Q: What does SG4 give for a Ga4 La1 Sc2(001) slab (space group Immm, orthorhombic) (8.8 Å film)?
A: The WF is 3.25 eV.

Task: estimate the r2SCAN+D3(BJ) result for a neutral tellurium vacancy (site 3 of 5) in In2 Sb2 Se1 Te5 (space group Cm, monoclinic) (30-atom cell) (remark: doubtful: the average over energy may be far from the value at the Fermi level itself, and can even change the other way).
Answer: density of states within about 0.4 eV of the Fermi energy 0.155 states/eV per atom

Q: What does N12 give for Sc6Ag5Cu (space group Immm)?
A: The density of states within about 0.4 eV of the Fermi energy is 1.037 states/eV per atom.

Q: What does r2SCAN+SOC give for Hf4 S1 Se6 Te1 (space group P3m1, trigonal)?
A: The density of states within about 0.4 eV of the Fermi energy is 0.183 states/eV per atom.

Q: What does r2SCAN give for a neutral germanium-on-tin antisite defect (3-fold site) in Ge3 S2 Se2 Sn1 (space group Cm, monoclinic) (32-atom cell, from the pure elements) (remark: doubtful: it includes the strain energy of another functional's geometry)?
A: The E_form is 0.51 eV.

Task: estimate the LDA result for Ge substituting for Al in In2GaAlAs4 (space group R3m) (1 in 4) (remark: doubtful: it includes the strain energy of another functional's geometry).
Answer: substitution energy 1.37 eV

Q: What does r2SCAN give for a lanthanum substitutional on lutetium in Lu1 Po1 (space group Fm-3m, cubic) (1 in 16)?
A: The substitution energy is -1.34 eV.

Task: estimate the PBEsol result for Ge6 Ta2 W1 (space group C222, orthorhombic).
Answer: density of states within about 0.4 eV of the Fermi energy 0.329 states/eV per atom

Q: What does r2SCAN give for Ag8 Sn3 (space group C2/m, monoclinic)?
A: The lattice constant a is 9.381 angstrom, the lattice parameter b is 4.248 angstrom, the lattice constant c is 10.88 angstrom, the volumetric mass density is 9.617 g cm⁻³, the mean NN distance is 2.941 angstrom and the conventional-cell β is 103.9 °.

Task: estimate the r2SCAN result for Mo1 Ta1 W4 (space group P2_1/m, monoclinic).
Answer: density of states within about 0.4 eV of the Fermi energy 0.383 states/eV per atom

Task: estimate the r2SCAN+D3(BJ) result for an iridium substitutional on niobium in Nb1 O5 V1 (space group Pnma, orthorhombic) (1 in 4) (remark: doubtful: it includes the strain energy of another functional's geometry).
Answer: substitution energy 8.27 eV

Task: estimate the r2SCAN result for a Ga2 Hf1 Pt4 Y1(11-20) slab (space group P-6m2, hexagonal) (4.3 Å film).
Answer: specific surface energy 1.57 J/m^2